[DFT-r2SCAN] (100)-oriented Bi3Pd3O11 surface [Pn-3]: work function = 5.54 eV
[DFT-r2SCAN] (103)-oriented Ni2IrPt surface [P4/mmm]: work function = 4.99 eV